Simulation summary

[transition-state theory on rev-vdW-DF2//r²SCAN+rVV10 (no better than guessing on published processes)] bare Cu(111) vs. methylated amorphous SiO2 standing in for SiOCH, σ(Si-CH3) = 2.8 nm⁻², σ(OH) = 1.4 nm⁻², initial uptake of bis(ethylcyclopentadienyl)ruthenium after the inhibitor hexafluoroacetylacetone (enol) (100 Pa; a layer with a one-molecule gap in each cell wherever it stays), at 10 Pa precursor (remark: this method missed its lab check on sticking probabilities; first steps on ideal surfaces, not a film's selectivity; one patch of a glass that a learned potential made; the limits are for a further step that takes 1 s or no time; the slab may have a lower form; this approach missed its lab check on selectivity; uptake on Cu(111) may be too high; uptake on SiOCH may be too high): lower bound on the uptake rate on Cu(111) relative to that on SiOCH at 150 °C, as log10 = 12.1, lower bound on the uptake rate on Cu(111) relative to that on SiOCH at 250 °C, as log10 = 11.2, lower bound on the uptake rate on Cu(111) relative to that on SiOCH at 350 °C, as log10 = 8.9, upper bound on log10 of the uptake-rate ratio, Cu(111) to SiOCH, at 150 °C = 17.2, upper bound on log10 of the uptake-rate ratio, Cu(111) to SiOCH, at 250 °C = 13.0, upper bound on log10 of the uptake-rate ratio, Cu(111) to SiOCH, at 350 °C = 10.4